DFT results

amorphous InGaZnO_x (In/Ga/Zn molar ratio 4/1/1), O atom (bonded to 2 In and 2 Zn at 1.95 to 2.20 Å), defect-free quenched configuration #6 by HSE06 on r2SCAN geometries (remark: such values missed their lab check; a learned potential made the glass; the sign means little, as η is near 1) → quadrupole coupling C_Q of ¹⁷O -1.96 MHz
amorphous InGaZnO_x (In/Ga/Zn molar ratio 2/1/2), O atom (bonded to 2 In, 1 Ga and 1 Zn; 3.35 Å from the defect) at an O vacancy holding two H (charge +2; as one H on metal and a hydroxyl; the missing O was bonded to 3 In and 1 Zn; nearest metals Zn at 1.9 Å, In at 2.1 Å, In at 2.2 Å, Ga at 3.7 Å and In at 3.8 Å) by LAK on r2SCAN geometries (remark: such values missed their lab check; a learned potential made the glass) → quadrupole coupling C_Q of ¹⁷O -3.57 MHz
a-Ga-Zn-O (cation ratio Ga:Zn = 2:1), O atom (bonded to 3 Ga and 1 Zn; 3.00 Å from the defect) at interstitial H (charge -1; as a hydroxyl; nearest metals Zn at 2.3 Å, Ga at 2.4 Å, Ga at 2.5 Å, Ga at 2.7 Å and Ga at 2.8 Å) by DFT-r2SCAN (remark: such values missed their lab check; a learned potential made the glass; metals trap two of the electrons; includes a lasting rearrangement of the glass) → quadrupole coupling C_Q of ¹⁷O 3.39 MHz, field-gradient asymmetry η 0.72
amorphous InGaZnO_x (In/Ga/Zn molar ratio 5/1/3), O atom (bonded to 4 In; 3.06 Å from the defect) at an O vacancy (charge 0; the missing O was bonded to 2 In, 1 Ga and 1 Zn; nearest metals In at 1.7 Å, In at 1.9 Å, Zn at 2.6 Å, Ga at 3.2 Å and Ga at 3.3 Å) by DFT-r2SCAN (remark: such values missed their lab check; a learned potential made the glass; the sign means little, as η is near 1) → quadrupole coupling C_Q of ¹⁷O 1.65 MHz, field-gradient asymmetry η 0.98
amorphous InGaZnO_x (In/Ga/Zn molar ratio 1/4/1), O atom (bonded to 3 Ga; 3.60 Å from the defect) at an O vacancy (charge +2; the missing O was bonded to 2 Ga and 1 Zn; nearest metals Ga at 2.3 Å, Zn at 2.4 Å, Ga at 2.6 Å, Ga at 3.5 Å and Ga at 3.6 Å) by DFT-r2SCAN (remark: such values missed their lab check; a learned potential made the glass) → quadrupole coupling C_Q of ¹⁷O 5.66 MHz, field-gradient asymmetry η 0.15
amorphous Ga-Zn oxide (Ga:Zn = 1:2), O atom (bonded to 1 Ga and 3 Zn; 3.45 Å from the defect) at interstitial H (charge -1; as H on metal; nearest metals Zn at 1.6 Å, Zn at 1.6 Å, Ga at 3.0 Å, Zn at 3.5 Å and Zn at 3.6 Å) by DFT-r2SCAN (remark: such values missed their lab check; a learned potential made the glass; usually not the lowest form at this charge; includes a lasting rearrangement of the glass) → quadrupole coupling C_Q of ¹⁷O -2.52 MHz, field-gradient asymmetry η 0.44
a-In-Zn-O (cation ratio In:Zn = 1:3), O atom (bonded to 3 In and 1 Zn; 3.11 Å from the defect) at an O vacancy (charge +2; the missing O was bonded to 1 In and 3 Zn; nearest metals Zn at 2.1 Å, Zn at 2.1 Å, In at 2.5 Å, Zn at 2.8 Å and In at 3.3 Å) by DFT-r2SCAN (remark: such values missed their lab check; a learned potential made the glass) → quadrupole coupling C_Q of ¹⁷O 2.47 MHz, field-gradient asymmetry η 0.59
amorphous InGaZnO_x (In/Ga/Zn molar ratio 1/3/2), O atom (bonded to 1 In and 2 Zn; 3.12 Å from the defect) at an O vacancy with one H 2.2 Å away (charge -1; as H on metal; the missing O was bonded to 3 Ga; the metals nearest to the vacant site are Ga at 1.6 Å, Ga at 1.6 Å, Ga at 2.5 Å, Ga at 3.2 Å and Ga at 3.3 Å) by LAK on r2SCAN geometries (remark: such values missed their lab check; a learned potential made the glass; metals trap two of the electrons, and in HSE06 such forms are almost never as stable as charge +1) → quadrupole coupling C_Q of ¹⁷O 3.17 MHz
amorphous InGaZnO_x (In/Ga/Zn molar ratio 4/2/3), O atom (bonded to 1 Ga and 3 Zn; 2.64 Å from the defect) at an O vacancy with one H 3.7 Å away (charge -1; as H on metal; the missing O was bonded to 1 In, 1 Ga and 2 Zn; the metals nearest to the vacant site are Zn at 1.6 Å, In at 2.0 Å, In at 2.2 Å, Zn at 2.3 Å and Ga at 3.0 Å) by HSE06 on r2SCAN geometries (remark: such values missed their lab check; a learned potential made the glass; it may ionize in a larger cell; metals trap two of the electrons, and in HSE06 such forms are almost never as stable as charge +1) → quadrupole coupling C_Q of ¹⁷O 3.95 MHz
amorphous InGaZnO_x (In/Ga/Zn molar ratio 3/1/1), O atom (bonded to 2 In and 1 Ga; 3.28 Å from the defect) at an O vacancy with one H 4.0 Å away (charge -1; as H on metal; the missing O was bonded to 2 In and 2 Zn; the metals nearest to the vacant site are Ga at 1.6 Å, In at 1.6 Å, Zn at 2.1 Å, Ga at 3.2 Å and Zn at 3.4 Å) by LAK on r2SCAN geometries (remark: such values missed their lab check; a learned potential made the glass; it may ionize in a larger cell; metals trap two of the electrons, and in HSE06 such forms are almost never as stable as charge +1) → quadrupole coupling C_Q of ¹⁷O 2.07 MHz
a-InGaZnO<sub>4</sub> (low density, 5.24 g/cc), O atom (bonded to 2 In and 1 Ga; 2.96 Å from the defect) at an O vacancy with one H 2.6 Å away (charge -1; as H on metal; the missing O was bonded to 2 In and 2 Zn; the metals nearest to the vacant site are In at 1.6 Å, In at 2.0 Å, Zn at 2.2 Å, Zn at 2.3 Å and Ga at 3.4 Å) by LAK on r2SCAN geometries (remark: such values missed their lab check; a learned potential made the glass; metals trap two of the electrons, and in HSE06 such forms are almost never as stable as charge +1) → quadrupole coupling C_Q of ¹⁷O 4.48 MHz
amorphous InGaZnO_x (In/Ga/Zn molar ratio 5/1/6), O atom (bonded to 2 In and 2 Zn; 3.45 Å from the defect) at interstitial H (charge +1; as a hydroxyl; nearest metals Zn at 2.4 Å, Zn at 2.4 Å, In at 2.6 Å, Ga at 2.7 Å and In at 2.9 Å) by LAK on r2SCAN geometries (remark: such values missed their lab check; a learned potential made the glass) → quadrupole coupling C_Q of ¹⁷O 2.71 MHz
amorphous InGaZnO_x (In/Ga/Zn molar ratio 3/2/1), O atom (bonded to 3 In and 1 Zn at 1.99 to 2.20 Å), defect-free quenched configuration #5 by HSE06 on r2SCAN geometries (remark: such values missed their lab check; a learned potential made the glass) → quadrupole coupling C_Q of ¹⁷O -1.94 MHz
a-In-Ga-O (cation ratio In:Ga = 1:1), O atom (bonded to 1 In and 2 Ga; 3.73 Å from the defect) at an O vacancy (charge 0; the missing O was bonded to 1 In and 2 Ga; nearest metals In at 1.5 Å, Ga at 1.8 Å, Ga at 2.5 Å, Ga at 3.0 Å and Ga at 3.6 Å) by HSE06 on r2SCAN geometries (remark: such values missed their lab check; a learned potential made the glass) → quadrupole coupling C_Q of ¹⁷O 4.68 MHz
a-In-Zn-O (cation ratio In:Zn = 1:2), O atom (bonded to 2 In and 2 Zn; 3.29 Å from the defect) at interstitial H (charge -1; as H on metal; nearest metals Zn at 1.6 Å, In at 1.8 Å, Zn at 2.3 Å, Zn at 3.3 Å and In at 3.4 Å) by DFT-r2SCAN (remark: such values missed their lab check; a learned potential made the glass; usually not the lowest form at this charge) → quadrupole coupling C_Q of ¹⁷O -1.13 MHz, field-gradient asymmetry η 0.79
amorphous In-Ga-Zn oxide (In:Ga:Zn = 2:1:3), O atom (bonded to 1 In and 3 Zn at 1.94 to 2.19 Å), defect-free, quenched sample 3 by HSE06 on r2SCAN geometries (remark: such values missed their lab check; a learned potential made the glass) → quadrupole coupling C_Q of ¹⁷O 1.43 MHz
amorphous In-Zn oxide (In:Zn = 1:5), O atom (bonded to 1 In and 3 Zn; 3.37 Å from the defect) at interstitial H (charge -1; as a hydroxyl; nearest metals Zn at 2.5 Å, Zn at 2.5 Å, Zn at 2.5 Å, Zn at 2.6 Å and Zn at 3.1 Å) by LAK on r2SCAN geometries (remark: such values missed their lab check; a learned potential made the glass; it may ionize in a larger cell; metals trap two of the electrons, and in HSE06 such forms are almost never as stable as charge +1) → quadrupole coupling C_Q of ¹⁷O -2.55 MHz
a-In-Ga-O (cation ratio In:Ga = 2:1), O atom (bonded to 4 In; 3.57 Å from the defect) at interstitial H (charge +1; as a hydroxyl; nearest metals In at 2.5 Å, Ga at 2.6 Å, In at 2.6 Å, Ga at 2.8 Å and In at 2.8 Å) by LAK on r2SCAN geometries (remark: such values missed their lab check; a learned potential made the glass) → quadrupole coupling C_Q of ¹⁷O -2.86 MHz
a-In-Zn-O (cation ratio In:Zn = 1:1), O atom (bonded to 2 In and 2 Zn at 1.98 to 2.20 Å), defect-free quenched configuration #6 by HSE06 on r2SCAN geometries (remark: such values missed their lab check; a learned potential made the glass) → quadrupole coupling C_Q of ¹⁷O 3.86 MHz
a-In-Ga-O (cation ratio In:Ga = 1:2), O atom (bonded to 1 In and 2 Ga; 3.34 Å from the defect) at an O vacancy holding two H (charge +2; as one H on metal and a hydroxyl; the missing O was bonded to 3 Ga; nearest metals Ga at 1.8 Å, Ga at 2.3 Å, Ga at 2.7 Å, Ga at 3.0 Å and Ga at 3.0 Å) by HSE06 on r2SCAN geometries (remark: such values missed their lab check; a learned potential made the glass) → quadrupole coupling C_Q of ¹⁷O 5.52 MHz
a-In-Zn-O (cation ratio In:Zn = 2:1), O atom (bonded to 2 In and 1 Zn at 1.94 to 2.31 Å), defect-free quenched configuration #3 by HSE06 on r2SCAN geometries (remark: such values missed their lab check; a learned potential made the glass) → quadrupole coupling C_Q of ¹⁷O 5.17 MHz
a-In-Zn-O (cation ratio In:Zn = 5:1), O atom (bonded to 4 In; 3.53 Å from the defect) at an O vacancy holding one H (charge +1; as H on metal; the missing O was bonded to 3 In; nearest metals In at 2.1 Å, In at 2.3 Å, In at 2.4 Å, Zn at 3.1 Å and In at 3.8 Å) by LAK on r2SCAN geometries (remark: such values missed their lab check; a learned potential made the glass; the sign means little, as η is near 1) → quadrupole coupling C_Q of ¹⁷O 1.27 MHz
amorphous Ga<sub>2</sub>O<sub>3</sub>, O atom (bonded to 2 Ga at 1.79 to 1.83 Å), defect-free quenched configuration #5 by DFT-r2SCAN (remark: such values missed their lab check; a learned potential made the glass) → quadrupole coupling C_Q of ¹⁷O 5.49 MHz, field-gradient asymmetry η 0.86
a-Ga-Zn-O (cation ratio Ga:Zn = 1:1), O atom (bonded to 1 Ga and 2 Zn; 3.84 Å from the defect) at interstitial H (charge -1; as H on metal; nearest metals Zn at 1.6 Å, Ga at 1.8 Å, Zn at 2.4 Å, Ga at 3.0 Å and Zn at 3.1 Å) by LAK on r2SCAN geometries (remark: such values missed their lab check; a learned potential made the glass; usually not the lowest form at this charge; the sign means little, as η is near 1) → quadrupole coupling C_Q of ¹⁷O -3.40 MHz